DFT results

| formula | space group | system | functional | remark | isotropic hyperfine constant a(²⁹Si) [MHz] | anisotropic part b of the silicon-29 hyperfine interaction (where A∥ = a + 2b) [MHz] |
|---|---|---|---|---|---|---|
| c-silicon | - | Mn_Si center, charge 0, spin 3/2, about C3v symmetry, nucleus: Si with 4 Si at 2.35 to 2.37 Å, 3.84 Å from the atom with the most spin, mean of 6 alike | DFT-HSE06 | may be spin-contaminated; the isotropic part lacks core polarization | -3.09 | 0.53 |
| β-silicon nitride | P63/m, #176 | (C_Si + Va_Si) complex, charge 0, spin 1, about C1 symmetry, nucleus: Si with 4 N at 1.70 to 1.80 Å, 1.7 Å from the atom with the most spin | DD-PBE0 on HSE06 geometries | the ground state is unsure; the isotropic part lacks core polarization | 15.8 | -0.84 |
| 4H-silicon carbide | P63mc, #186 | (O_C + Va_C) complex, 4H polytype, charge -1, spin 1/2, on the hexagonal site of C and the quasi-cubic site of C, about Cs symmetry, nucleus: Si with 3 C at 1.90 to 1.97 Å and 1 Si at 2.42 Å, 2.42 Å from the atom with the most spin, mean of 2 alike | DFT-HSE06 | the isotropic part lacks core polarization | -93.4 | -10.1 |
| zinc blende Si0.5Ge0.5 | - | (P_Ge + Va_Si) complex, an ordered alloy, charge -2, spin 1/2, about Cs symmetry, nucleus: Si with 4 Ge at 2.40 Å, 6.24 Å from the atom with the most spin, mean of 2 alike | DD-PBE0 on HSE06 geometries | the isotropic part lacks core polarization | -7.45 | -1.01 |
| quartz (silica) | P3221, #154 | (N_O + Cu_i) complex, charge +2, spin 1, about C1 symmetry, nucleus: Si with 3 O at 1.57 to 1.64 Å and 1 N at 1.77 Å, 1.77 Å from the atom with the most spin, mean of 2 alike | DD-PBE0 on HSE06 geometries | the isotropic part lacks core polarization | 17.4 | -0.49 |
| baddeleyite-type hafnium oxide | - | (Si_Hf + Va_Hf) complex, charge -3, spin 1/2, about C1 symmetry, nucleus: Si with 4 O at 1.58 to 1.72 Å and 1 Hf at 2.84 Å, part of the defect, 3.41 Å from the atom with the most spin | DFT-HSE06 | the isotropic part lacks core polarization | 0.38 | -0.37 |
| sinoite (disilicon dinitride oxide) | - | Ti_Si center, charge -1, spin 1/2, about C1 symmetry, nucleus: Si with 1 O at 1.64 Å and 3 N at 1.67 to 1.74 Å, 3.09 Å from the atom with the most spin | DD-PBE0 on HSE06 geometries | the isotropic part lacks core polarization | -31.4 | -1.65 |